Q: What does HSE06-D3//r²SCAN+rVV10 give for Me2AlCl on Cl-terminated Si(111) (one Cl per top-layer Si atom) (adsorbed without dissociation, 0.87/nm²) (remark: not checked against measurements; counts from the monomer, though the vapour can be largely dimers)?
A: The adsorption energy (negative if bound) is -0.43 eV.

Task: estimate the HSE06-D3//r²SCAN+rVV10 result for GaEt3 adsorbed on a free monolayer of MoS2, with one top S in 16 missing (adsorbed without dissociation, 0.72/nm²) (remark: not checked against measurements).
Answer: adsorption energy (negative if bound) -1.07 eV

Task: estimate the RPBE-D3//r²SCAN+rVV10 result for acetylacetone (enol) adsorbed on a free sheet of graphene (adsorbed without dissociation, 0.77/nm²).
Answer: adsorption energy (negative if bound) -0.50 eV

Q: What does rev-vdW-DF2 give for AlF adsorbed on Ir(111) (remark: this method missed its lab check)?
A: The adsorption energy (negative if bound) is -3.39 eV and the formation energy (against Al(s), HF(g) and H2(g)) is -3.34 eV.

Q: What does r²SCAN+rVV10//rev-vdW-DF2 give for HMe-amd adsorbed on Co/Si-terminated CoSi(100) (HMe-amd: N,N'-dimethylacetamidine) (remark: the same calculation in rev-vdW-DF2 missed its lab check; the slab's lower magnetic state isn't used)?
A: The adsorption energy (negative if bound) is -2.16 eV and the formation energy (against CH4(g), NH3(g) and H2(g)) is 2.99 eV.

Q: What does r²SCAN+rVV10//rev-vdW-DF2 give for Mo(C6H6)2/Mo(111) (remark: the same calculation in rev-vdW-DF2 missed its lab check)?
A: The adsorption energy (negative if bound) is -1.76 eV and the formation energy (against Mo(s), CH4(g) and H2(g)) is 14.26 eV.

Q: What does vdW-DF2 give for trimethylindium (TMIn) adsorbed on a bare Cu(111) slab (adsorbed without dissociation, 1.14/nm²) (remark: the same calculation in r2SCAN+rVV10 missed its lab check; at best metastable, as a reacted form is lower in r2SCAN+rVV10)?
A: The adsorption energy (negative if bound) is -0.55 eV.

Task: estimate the rev-vdW-DF2 result for AlH2(acac) adsorbed on Al-terminated RuAl(100) (acac: acetylacetonate) (remark: this method missed its lab check).
Answer: adsorption energy (negative if bound) -2.93 eV and formation energy (against Al(s), CH4(g), H2O(g) and H2(g)) 1.30 eV

Q: What does RPBE//rev-vdW-DF2 give for TaCp(CO)4 adsorbed on Si-terminated TaSi2(10-12) (remark: the same calculation in rev-vdW-DF2 missed its lab check; the surface itself rearranges)?
A: The adsorption energy (negative if bound) is 1.15 eV and the formation energy (against Ta(s), CH4(g), H2O(g) and H2(g)) is 15.15 eV.

Task: estimate the HSE06-D3//r²SCAN+rVV10 result for Sn(NMe2)4 adsorbed on α-cristobalite SiO2(101) with 2.4 OSiMe3 and 2.4 OH per nm² (adsorbed without dissociation, 0.61/nm²) (remark: not checked against measurements; one of several forms of this termination; at best metastable, as a reacted form is lower in r2SCAN+rVV10).
Answer: adsorption energy (negative if bound) -0.81 eV

Task: estimate the rev-vdW-DF2//r²SCAN+rVV10 result for SiF2(ads) on a-Al2O3, OH site density 7.2 /nm² (adsorbed without dissociation, 0.90/nm²) (remark: not checked against measurements; one small patch, and a learned potential made the glass; the surface is metastable, as it has a lower form; a bond of the surface opens).
Answer: adsorption energy (negative if bound) -1.50 eV

Q: What does rev-vdW-DF2//r²SCAN+rVV10 give for Hf(NEtMe)4 adsorbed on bare monoclinic ZrO2(-111) (adsorbed without dissociation, 0.75/nm²) (remark: not checked against measurements)?
A: The adsorption energy (negative if bound) is -2.97 eV.

Task: estimate the rev-vdW-DF2//r²SCAN+rVV10 result for adsorption structure of NH3 on bare, non-hydroxylated β-Si3N4(0001) (adsorbed without dissociation, 0.67/nm²) (remark: not checked against measurements; the surface is metastable, as it has a lower form).
Answer: adsorption energy (negative if bound) -2.72 eV

Q: What does ωB97M-V//r²SCAN+rVV10 give for 2,2,6,6-tetramethyl-3,5-heptanedione (enol) adsorbed on bare Cu2O(111) (coverage 0.81 per nm², intact) (remark: at best metastable, as a reacted form is lower in r2SCAN+rVV10)?
A: The adsorption energy (negative if bound) is -1.63 eV.

Q: What does r²SCAN+rVV10 give for SiH4 on an unpassivated rutile TiO2(110) surface (adsorbed without dissociation, 0.87/nm²) (remark: not checked against measurements; depends on the slab's thickness; at best metastable, as a reacted form is lower in r2SCAN+rVV10)?
A: The adsorption energy (negative if bound) is -0.48 eV.

Task: estimate the rev-vdW-DF2 result for C2H6 adsorbate on Mo5Si3(110), Si-terminated (remark: this method missed its lab check).
Answer: adsorption energy (negative if bound) -0.24 eV and formation energy (against CH4(g) and H2(g)) 0.47 eV